ZnIn2GeAs4 [I-42m] by r2SCAN+rVV10 → computed band gap 0.22 eV
V3Ru [Cmcm] by OFR2 → DOS within ~0.4 eV of E_F 0.709 states/eV per atom
Ca3MgN [Pm-3m] by hybrid DFT (HSE06) → DOS within ~0.4 eV of E_F 0.508 states/eV per atom, G_H 32.07 GPa, Young's modulus (Voigt–Reuss–Hill average) 77.65 GPa, C11 79.59 GPa, C12 27.28 GPa, C44 36.76 GPa
Ni2BC [Amm2], 1/1 SL by RPA@r2SCAN → ΔE_f 0.19 eV/atom
Nb4Se3S3 [P-1], 2/2 SL by DFT (r2SCAN) (remark: doubtful: the cells may differ in a second way, such as a distortion that only some of them made, so their differences needn't come from the stated change) → DOS within ~0.4 eV of E_F 0.429 states/eV per atom
Ca2AgO3 [C2/m] by DFT (r2SCAN) → volume 13.6 A^3/atom
HfZrAl3 [C2], 4/4 SL by AM05 → DOS within ~0.4 eV of E_F 0.547 states/eV per atom
Y2SeSF2 [P2/m], 1/1 SL by PET-MAD-S 1.6 (machine-learned potential) → ΔE_f -3.25 eV/atom